First-principles data

| compound | space group | theory | result | observed |
|---|---|---|---|---|
| Hg3Au2S4 | C2/c | r2SCAN+rVV10 | density 8.52 g/cm³; energy above competing phases 34 meV/atom; cohesive energy 2.61 eV/atom | - |
| KMgGeS3 | Cm | DFT (r2SCAN) | density 2.70 g/cm³; energy above competing phases 30 meV/atom; cohesive energy 3.68 eV/atom | - |
| CsIrAuAs | P4/nmm | DFT (r2SCAN) | density 9.28 g/cm³; energy above competing phases 51 meV/atom; cohesive energy 3.96 eV/atom; states at Fermi level 0.25 per eV per atom | - |
| YIrB | P63/mmc | DFT (r2SCAN) | density 9.80 g/cm³; energy above competing phases 13 meV/atom; cohesive energy 6.61 eV/atom; states at Fermi level 0.57 per eV per atom | - |
| FeF4 (iron tetrafluoride) | I4/mmm | r2SCAN+U | density 3.57 g/cm³; energy above competing phases 47 meV/atom | - |
| Y2Co11Ni6 | R-3m | DFT (r2SCAN) | density 8.26 g/cm³; energy above competing phases 9 meV/atom; cohesive energy 4.78 eV/atom; states at Fermi level 0.68 per eV per atom | - |
| RbHBrF | Ima2 | DFT (r2SCAN) | density 3.10 g/cm³; energy above competing phases 17 meV/atom; cohesive energy 3.13 eV/atom | - |
| Na3Cu7S7 | R3m | DFT (r2SCAN) | density 4.19 g/cm³; energy above competing phases 22 meV/atom; cohesive energy 3.59 eV/atom; states at Fermi level 0.60 per eV per atom | - |
| MgPt3 | Pm-3m | DFT (r2SCAN) | density 16.70 g/cm³; energy above competing phases -64 meV/atom; cohesive energy 5.31 eV/atom; states at Fermi level 0.94 per eV per atom | - |
| NbC (niobium monocarbide) | P63/mmc | DFT (r2SCAN) | density 7.34 g/cm³; energy above competing phases 384 meV/atom; cohesive energy 7.28 eV/atom; states at Fermi level 0.42 per eV per atom | NbC (Fm-3m): density 7.8 g/cm³ (298 K); NbC (NaCl-type, Fm-3m): cohesive energy 8.145 eV per atom |
| FeO (ferrous oxide) | P21/c | r2SCAN+U | density 4.73 g/cm³; energy above competing phases 63 meV/atom | FeO (wüstite, Fm-3m): density 5.9 g/cm³ |
| Sc2Be2P | R-3m | DFT (r2SCAN) | density 3.02 g/cm³; cohesive energy 4.51 eV/atom; states at Fermi level 0.414 per eV per atom | - |
| CaF2-type nickel disilicide | - | DFT (PBE) | density 4.72 g/cm³; energy above competing phases -19 meV/atom; cohesive energy 4.98 eV/atom; states at Fermi level 0.30 per eV per atom | density 4.84 g/cm³ (C1 (CaF2 type)) |
| GdSb2O4Cl | P4/mmm | r2SCAN+rVV10 | density 6.64 g/cm³; energy above competing phases 32 meV/atom; cohesive energy 5.05 eV/atom | - |
| CaFeAs | Pnma | DFT (r2SCAN) | density 4.80 g/cm³; cohesive energy 3.86 eV/atom; states at Fermi level 0.183 per eV per atom | - |
| Ba4Co3O9 | Imm2 | r2SCAN+U | density 6.27 g/cm³ | - |